Ba3Sb2 (space group Pnma, #62)
functional: r2SCAN+rVV10
magnetic moment per atom: 0.00 Bohr magnetons per atom

CaSn(CO3)2 (space group P2_1/c, #14)
functional: DFT (r2SCAN)
ρ_calc: 3.31 g cm⁻³
decomposition energy ΔE_d (compound minus competing phases): 92 meV/atom
cohesive energy (E_coh): 5.65 eV per atom

LaFe5P3 (space group Cmcm)
functional: DFT (r2SCAN)
magnetic moment per atom: 1.38 Bohr magnetons per atom

CuAsO3 (space group C2/m)
functional: DFT (r2SCAN)
formation energy from the elements: -1.00 eV per atom

Ga3CrTe6 (space group C2/m, #12)
functional: r2SCAN+rVV10
ρ_calc: 5.67 g cm⁻³
decomposition energy ΔE_d (compound minus competing phases): 15 meV/atom
cohesive energy (E_coh): 3.17 eV per atom

CdOI2 (space group Pc, #7)
functional: r2SCAN+rVV10
ρ_calc: 5.61 g cm⁻³
decomposition energy ΔE_d (compound minus competing phases): 21 meV/atom
cohesive energy (E_coh): 2.44 eV per atom

(210) Ti8AlC4 surface (space group I4/m, #87)
functional: DFT (r2SCAN)
surface energy σ: 2.36 J/m2

YMnScS4 (space group Imma), (121) surface
functional: DFT (r2SCAN)
surface energy σ: 0.76 J/m2